Computed values

1. Li-Ag compound LiAg [R-3m], 1 + 1 superlattice: PBEsol c-axis resistivity–mean free path product 11.11 10⁻¹⁶ Ω m²
2. BaSrZrTiO6 [Pmm2], 2 + 2 superlattice: MACE-MPA-0 (machine-learned potential) volume per atom 14.1 A^3/atom
3. ZrSSe, nanosheet, two layers, turned 180°, S over S: HSE06@PBE computed direct gap Eg,dir 2.281 eV
4. Tl2Ga2SSe3 [P3m1]: r²SCAN+D4 (remark: doubtful: it includes the strain energy of another functional's geometry) heat of formation -0.43 eV atom⁻¹
5. molybdenum ditelluride, nanosheet, two layers, parallel, Te over Te: PBEsol ionisation energy 4.86 eV
6. Ti2MoWCN [Imm2], 1 + 1 superlattice: PBE electronic density of states near the Fermi level (within about 0.4 eV) 0.713 states/eV per atom
7. Ta2ZrNbSi3Ge [Pm], 2 + 2 superlattice: PBEsol heat of formation -0.39 eV atom⁻¹
8. BiSbSe3, nanosheet, two layers, parallel, Se over Sb: PBE+D4 (remark: doubtful) CBM depth below vacuum 4.91 eV
9. ordered MgTe0.5Se0.5 [P4/mmm], 3 + 3 superlattice: PBEsol volume per atom 23.5 A^3/atom
10. scandium mercury indium carbide (ScHgInC2) [P-4m2]: MACE-MPA-0 (machine-learned potential) ω_max(Γ) of the simulation cell 379.7 cm^-1
11. yttrium hafnium titanium carbide (Y2HfTiC8) [Pmmm], 2 + 2 superlattice: PBEsol volume per atom 9.7 A^3/atom
12. Cs2SnGeBr6 [P4/mmm], 1 + 1 superlattice: LAK me* 0.15 mₑ
13. hafnium tin chloride (HfSnCl8) [P2], 1 + 1 superlattice: r²SCAN+D3(BJ) volume per atom 26.8 A^3/atom
14. SnGe3S2TeSe [Pm], 2 + 2 superlattice: LDA (remark: doubtful: the gap is so narrow that the bands may be inverted) me* 0.18 mₑ
15. InGaS2, sheet, two layers, parallel, S over S: HSE06@PBE (remark: doubtful) ionisation energy 6.93 eV
16. strontium zirconium titanium oxide (Sr2ZrTiO6) [Pmm2]: rigid-ion Morse (force field) (remark: doubtful) volume per atom 13.3 A^3/atom